Calculated properties

P vacancy near the interface between Al2O3 and In-terminated InP(001), depth 8.0 Å into InP from interface 1 (top cation-terminated InP(001)/Al2O3 interface), bonded to 4 In by TASK (remark: one site in one model; the same calculation in HSE06 missed its lab check) -> transition level above valence band of InP (+1/-1) 0.76 eV